Computed values

* Rb3Na3As2 [R-3m]: r2SCAN+SOC volume per atom 37.5 Å3/atom
* Nb$_{5}$Fe [P4/mmm, No. 123], (001) plane strained biaxially by +1.6%: DFT-PBEsol electronic DOS in a window of about ±0.2 eV centered on the Fermi energy 0.975 states/eV per atom, spin polarization around the Fermi energy 5.56 %, largest single-site spin moment (m$_{max}$) 1.148 Bohr magnetons, elastic strain energy 6.916 meV/atom, average of the two in-plane principal stresses (tension taken as positive) 4.429 GPa
* AgZn$_{3}$InS$_{5}$ [P1, No. 1], pressurized to 2 GPa: DFT-r2SCAN static dielectric constant ε$_{0}$ 8.6
* CeAu2Cd [Fm-3m]: DFT-PBEsol (remark: doubtful) largest single-site spin moment (m$_{max}$) 0.345 Bohr magnetons
* NiCu$_{3}$Mg$_{2}$ [P$\bar{3}$m1, No. 164]: PET-OMat-S (machine-learned potential) (remark: without LO-TO splitting) highest phonon wavenumber at q = 0 (without LO–TO splitting) 274 1/cm
* InAl$_{3}$SbAs$_{3}$ [P3m1, No. 156], (10$\bar{1}$0) plane strained biaxially by -1.5%: r2SCAN+SOC elastic strain energy 4.978 meV/atom, average of the two in-plane principal stresses (tension taken as positive) -2.090 GPa
* In$_{2}$Al$_{5}$As$_{5}$Sb$_{2}$ [R3m, No. 160]: DFT-r2SCAN (remark: without LO-TO splitting) highest phonon wavenumber at q = 0 (without LO–TO splitting) 379 1/cm
* CrRe3Fe2Al2 [Fmmm]: DFT-HSE06 calculated band gap 0.00 eV
* CdI2-type SnSe$_{2}$, sheared by +4.5% between the [11$\bar{2}$0] and [1$\bar{1}$00] axes: DD-r2SCANH calculated band gap 1.33 eV [experiment: SnSe2 (P-3m1): band gap = 1.0 eV (n-type)]
* Hf2ZrSiO8 [I-42m], on the lattice of Hf2ZrGeO8: DFT-PBEsol calculated E$_{g}$ (direct) 4.113 eV
* Ag$_{2}$In$_{2}$Zr$_{2}$TeSe$_{5}$ [Pm, No. 6]: PET-MAD-S 1.6 (machine-learned potential) bulk modulus B$_{0}$ 31 GPa
* antiperovskite Mn$_{4}$N [Pm$\bar{3}$m, No. 221]: r2SCAN+SOC net magnetization 2.82 μB per atom [experiment: saturation moment per atom = 0.23 μB (ε, extrapolated to 0 K)]
* VPd$_{2}$Au [P4/mmm, No. 123]: DFT-HSE06 bulk modulus B$_{0}$ 178 GPa
* Rb$_{2}$CaCdAs$_{2}$ [P$\bar{4}$m2, No. 115]: DFT-r2SCAN orientationally averaged effective hole mass (harmonic average) 0.781 m₀
* Li2SiSeS2 [Cc]: DFT-HSE06 calculated density 2.477 g/cm³, mean NN distance 2.228 Å, length of lattice vector a 6.627 Å, lattice constant b 11.94 Å, lattice constant c 6.481 Å, β angle of the conventional unit cell 104.7 deg
* ZrNbGe2Sb2 [P4mm]: DFT-HSE06 bulk modulus B$_{0}$ 123 GPa
* AuAlS2 [P2/c]: DFT-PBEsol formation enthalpy -0.71 eV atom⁻¹
* Sr$_{2}$CaSbCl$_{3}$ [P4/mmm, No. 123]: DFT-PBEsol volume per atom 32.7 Å3/atom
* CrPt$_{2}$Pd [P4/mmm, No. 123]: vdW-DF-cx volume per atom 14.4 Å3/atom
* Si3GeC6 [Cm]: DFT-HSE06 calculated density 3.798 g/cm³, mean NN distance 1.731 Å, length of lattice vector a 15.62 Å, lattice constant b 3.027 Å, lattice constant c 4.410 Å, β angle of the conventional unit cell 106.3 deg
* CaPtN [P4/mmm, No. 123]: r2SCAN+D3(BJ)-ATM+SOC calculated band gap 0.00 eV
* InAlP$_{2}$ [R3m, No. 160], (11$\bar{2}$0) plane strained biaxially by +1%: PET-OMat-S+D3(BJ) (machine-learned potential) elastic strain energy 2.218 meV/atom, average of the two in-plane principal stresses (tension taken as positive) 1.518 GPa
* Mo$_{2}$RuAg [P4mm, No. 99]: DFT (LDA) electronic DOS in a window of about ±0.2 eV centered on the Fermi energy 0.940 states/eV per atom, average Fermi velocity 2.690 10⁵ m/s
* NbAl2Mn3 [P4/mmm]: DFT (LDA) net magnetization 0.59 μB per atom